According to HSE06-D3(BJ)//r²SCAN+rVV10, bis(cyclopentadienyl)ruthenium adsorbed on a full inhibitor layer of trimethoxy(propyl)silane (bound by Si(nPr)(OMe)3 + H* → SiC5H13O2* + CH4O; 2.8 per nm²), less one molecule per cell, on amorphous SiO2 surface with an OH density of 4.1 nm⁻² (1.45 nm² surface unit cell) (remark: not checked against measurements; one patch of a glass that a learned potential made; the slab has a lower form) has a ΔE_ads for the molecularly adsorbed state (negative = stable) of -0.75 eV.